Simulation summary

* W substituting for Ru at the coincidence interface of RuAl(110) with N-terminated TiN(111), 1 solute per 1.64 nm², 13:21 surface unit cell match, twist angle 11.3°, TiN strain 1.7% and -1.2%: RPBE (remark: not checked against measurements; an idealized interface, with no sites tried inside the TiN) minimum segregation energy over all sites, relative to a substitutional site in bulk RuAl (negative if bound) -1.27 eV